DFT results

Compound & Space group & Case & Theory & Remark & E$_{form}$ [eV per atom] & experimental value \\
\hline
AsHg$_{2}$I & R3m & - & r2SCAN & doubtful: it includes the strain energy of another functional's geometry & -0.14 & - \\
zinc aluminate spinel & Fd$\bar{3}$m & - & PBE & - & -2.58 & formation enthalpy = -2071 kJ/mol (298 K) \\
AgBr$_{4}$In & P2$_{1}$/c & - & r²SCAN+D3(BJ) & doubtful: it includes the strain energy of another functional's geometry & -0.97 & - \\
ordered Na$_{0.25}$Li$_{0.75}$TaO$_{3}$ & R32 & - & SevenNet-0 (machine-learned potential) & - & -2.71 & - \\
ordered Sr$_{0.5}$Ca$_{0.5}$TiO$_{3}$ & Fm$\bar{3}$m & - & SevenNet-0+D3(BJ) (machine-learned potential) & - & -3.24 & - \\
Co$_{5}$Fe & Cm & - & WC & doubtful: it includes the strain energy of another functional's geometry & 0.03 & - \\
CdLa$_{2}$Si & Amm2 & - & PBE+D3(BJ) & doubtful: it includes the strain energy of another functional's geometry & -0.45 & - \\
2H-tungsten(IV) sulfide & - & - & rev-vdW-DF2 & - & -0.97 & formation enthalpy = -62 kcal/mol (298 K) \\
In2TeSe & Cm & sheet, 1 layer & PBE+D3 & doubtful: it includes the strain energy of another functional's geometry & -0.38 & - \\
WMoSe4 & C2/m & - & PBE+D3(BJ) & - & -0.62 & - \\
dibismuth tritelluride & R$\bar{3}$m & - & r²SCAN+rVV10 & doubtful: it includes the strain energy of another functional's geometry & -0.26 & formation enthalpy = -17.9 kcal/mol (298 K, EMF) \\
Al$_{2}$As$_{5}$In$_{5}$Sb$_{2}$ & R3m & - & SevenNet-0 (machine-learned potential) & - & -0.24 & - \\